Cu17IrP9 (No. 119); r²SCAN; net spin moment 0.00 μ_B/atom
Co2LaB2 (No. 139); r2SCAN+rVV10; modulus of elasticity in shear 90 GPa; modulus of elasticity in tension 224 GPa
WLiO2 (No. 2), H_i; r2SCAN, against HSE06's band edges; donor ionization energy 0.80 eV; defect acceptor level above the valence band edge 0.80 eV; distance of the deepest charge transition level from the closer band edge 0.80 eV; formation energy of H_i⁺ at the VBM 2.38 eV
Sn2Zr (No. 63); HSE; atomic volume 22.8 Å³ per atom
ZnRh2MnSb(001) (No. 129); RPBE (remark: on (001), next to Mn); RPBE energy barrier for O2 dissociation from the molecularly adsorbed state 0.43 eV
TaSn2F9 (No. 198); r2SCAN+rVV10; density 4.62 g/cm3; formation energy ΔEcp relative to the most competing phases 28 meV atom⁻¹; cohesive energy Ec 4.87 eV/atom
BiHgSr2(101) (No. 123); r2SCAN+rVV10; E_vac − EF 2.64 eV
MnNiF8 (No. 82); r2SCAN+rVV10; ΔEf -2.11 eV/atom